Formula; Space group; System; Method; Remark; Result
anatase (titania); -; Ti-site vacancy (V_Ti), net spin 2 μB at charge 0 and 1 μB at charge -1, in a metastable form at charge 0; DD-r2SCAN; "one charge is never the lowest (negative U); one vibration describes it poorly; such barriers missed their lab check, and real ones can be far lower"; classical electron capture barrier at charge 0 from the configuration coordinate diagram 0.12 eV
Ga2O3 in the amorphous phase; -; "O atom (bonded to 3 Ga; 3.41 Å from the defect) at an O vacancy (charge +2; the missing O was bonded to 3 Ga; nearest metals Ga at 2.4 Å, Ga at 2.5 Å, Ga at 2.7 Å, Ga at 3.1 Å and Ga at 3.7 Å)"; DFT (r2SCAN); "not checked against measurements; a learned potential made the glass; includes a lasting rearrangement of the glass; without the cell's charged background, about 0.2 eV higher per unit of positive charge; with the core hole its sign may differ"; "initial-state O 1s core-level binding energy shift relative to the O average in the defect-free film -0.46 eV; initial-state O 1s core-level binding energy shift relative to the same atom in the defect-free structure -0.27 eV"
cleavage of NiCl2* into NiCl* and Cl* on NiSi(111) with Ni/Si termination and 6.9 preadsorbed Cl per nm²; -; 1.16 nm² cell; harmonic transition-state theory on RPBE//rev-vdW-DF2; "the layer rearranges into a higher form than its reference, and a lower one may exist; the saddle has no imaginary mode on a rigid slab"; "decadic logarithm of the forward rate coefficient in s⁻¹ at 200 °C 6.5; decadic logarithm of the forward rate coefficient in s⁻¹ at 300 °C 7.5; decadic logarithm of the forward rate coefficient in s⁻¹ at 400 °C 8.2; lg(k_rev/s⁻¹) at 300 °C, site-normalised, unit coverages 0.3"
aluminium nitride; -; pair made of a N-site vacancy and a Si substitutional on Al (V_N–Si_Al), charge -1, spin 1/2, about Cs symmetry, nucleus: Al with 4 N at 1.86 to 1.90 Å, 5.24 Å from the atom with the most spin, mean of 2 alike; r2SCAN on HSE06 geometries; -; "²⁷Al quadrupolar coupling constant -2.37 MHz; N↑ − N↓ in the atom's Voronoi cell 0.010 electrons"
In-Ga-Zn oxide (amorphous, 3:1:1 metal atomic ratio); -; "O atom (neighbours In at 2.03 Å (which has 5 O), In at 2.04 Å (5 O), In at 2.16 Å (6 O); 3.88 Å from the defect) at an O vacancy (charge 0; the missing O was bonded to 1 In and 2 Ga; nearest metals In at 1.4 Å, Ga at 1.8 Å, Ga at 2.3 Å, In at 3.5 Å and In at 3.5 Å)"; LAK with a full core hole on r2SCAN geometries; "such values missed their lab check; a learned potential made the glass; it may ionize in a larger cell"; "ΔE_onset (O K-edge XAS, relative to the same atom without the defect) -0.44 eV; centre-of-gravity shift of the O K-edge absorption spectrum with respect to the same atom in the defect-free cell 0.25 eV"
aqueous cleavage of the Si-Si bond of Si(OH)3-SiH2CH3 (a cluster model of carbon-doped silicon) by HF; -; 3 further explicit waters, etchant at 1 mol/L, an alternative to the lowest path found, associative path; DLPNO-CCSD(T)/CBS//B3LYP-D4 plus ωB97M-V/SMD solvation; this method missed its lab check; Δ‡G at 25 °C (greatest increase from the reactants or any preceding local minimum) 129.1 kJ/mol
amorphous Al2O3 with 7.2 OH per nm²; -; S atom (bonded to H and C, and to Al of the surface) of intact adsorbed HexSH, coverage 0.45 per nm²; PBEsol ΔSCF on r2SCAN+rVV10 geometries; "its lab check passed, but had no case like this; one small patch, and a learned potential made the glass; the surface is metastable, as it has a lower form"; E_B(S 2p3/2) (adsorbate-free surface E_vac = 0, calibrated to one experimental line) 169.20 eV
In-Ga-O in the amorphous phase (In:Ga at. ratio 1:5); -; "O atom (neighbours Ga at 1.86 Å (which has 4 O), Ga at 1.92 Å (5 O), In at 2.12 Å (5 O); 3.59 Å from the defect) at an O vacancy (charge 0; the missing O was bonded to 1 In and 2 Ga; nearest metals Ga at 1.5 Å, In at 1.8 Å, Ga at 2.3 Å, Ga at 3.2 Å and Ga at 3.4 Å)"; LAK on r2SCAN geometries; "such values missed their lab check; a learned potential made the glass; the sign means little, as η is near 1"; "¹⁷O QCC (C_Q) -2.74 MHz; asymmetry parameter of the nuclear quadrupole interaction 0.91"
Al0.25Ga0.75N grown pseudomorphically on GaN(0001); -; "Ga atom (bonded to 1 H at 1.84 Å and 4 N at 1.97 to 2.04 Å; bonded to the added H; 4.2 Å into the Al0.25Ga0.75N from the interface at the Ga face (0001) of GaN) at interstitial H (charge -1; 4.8 Å into the Al0.25Ga0.75N from the interface at the Ga face (0001) of GaN) in a stack"; r2SCAN ΔSCF on HSE06 geometries; "atoms' shifts narrowly missed their lab check; one small model of the interface; the alloy is an ordered stand-in"; Ga 2p binding energy shift with respect to the same atom without the defect -0.70 eV
Mo(110)/a-Al2O3/Mo(110) stack with 6.2 extra O atoms per nm²; -; "O atom (bonded to 1 Al at 1.78 Å, 2 Mo at 2.02 to 2.15 Å and 1 La at 2.35 Å; bonded to the added La; 1.4 Å outside the electrode's outer plane) at La on Mo's site (0.6 Å outside the electrode's outer plane) in a stack"; PBEsol ΔSCF on r2SCAN geometries; "atoms' shifts narrowly missed their lab check; one small model of the interface; the stack has a lower, rebuilt form"; "O 1s binding energy shift with respect to the same atom without the defect -0.10 eV; initial-state O 1s binding energy shift relative to the same atom in the defect-free structure -0.35 eV; core-hole screening contribution to the O 1s shift with respect to the same atom in the absence of the defect 0.25 eV"
gaseous TaOF; -; name: fluorooxotantalum; ωB97M-V//ωB97X-D3(BJ); "not checked against measurements; spin-contaminated; lacks much of the ion's spin-orbit lowering"; electron affinity (adiabatic) 1.67 eV
gaseous Ti2(OiPr)4Cl4 in the saturated vapor over solid Ti2(OiPr)4Cl4; -; molecular crystal, space group P21/c, 2 formula units per primitive cell; r2SCAN-D4//rev-vdW-DF2; "the same calculation in rev-vdW-DF2 missed its lab check on differences between like compounds; melting and decomposition are ignored; this method overstates metal-organics' vapor pressures, on average over tenfold; a very soft mode may overstate the entropy and pressure"; vapor mole fraction y_i at P_sat = 1 Torr 2.1e-05
wurtzite AlN with Ca on 16.7% of the cation sites and Ti on 16.7% of the cation sites; -; (0001) film at -3% biaxial strain, one quasi-random Al32Ca8Ti8N48 cell, uniform polarization reversal through the layered hexagonal structure; r2SCAN+rVV10; -; "mean anion shift relative to the cation sublattice 1.292 Å; effective charge of an anion over its travel -2.92 e"
single Cu adatom at a square-microfacet (A-type) step on the Ti(0001) surface; -; -; transition-state theory on RPBE with PBEsol's prefactor; "the same calculation in r2SCAN+rVV10 missed its lab check on barriers; the prefactor is assumed, and may be tenfold off"; "k_ex,down per path (T = 25 °C) 39000 s⁻¹; k_ex,down per path (T = 100 °C) 1.4e+06 s⁻¹; k_ex,down per path (T = 250 °C) 8.4e+07 s⁻¹; k_ex,down per path (T = 400 °C) 8e+08 s⁻¹"
O interstitial near the amorphous ZrO2/amorphous Al2O3 interface; -; 2.6 Å into the amorphous Al2O3 from interface 2, bonded to 2 Al + 1 O at charge +2, bonded to 3 Al at charge -2; HISS; "one site in one model; shallow levels aren't counted; the defect moves or rebonds away from this site; its depth differs with its charge"; "stable defect charge at E_F − E_V = 0, with E_V that of a-ZrO2 2 e; q(E_F = E_CBM), a-ZrO2 -2 e"
wurtzite ZnO; P63mc; N on O's site next to S on O's site, charge 0, spin 1/2, about Cs symmetry, nucleus: Zn with 2 O at 1.95 Å, 1 N at 1.98 Å and 1 S at 2.26 Å, 1.98 Å from the atom with the most spin; PBEsol on HSE06 geometries; the isotropic part lacks core polarization; "a_iso(⁶⁷Zn) -13.5 MHz; ⁶⁷Zn anisotropic hyperfine constant b (A∥ = a + 2b) 5.31 MHz"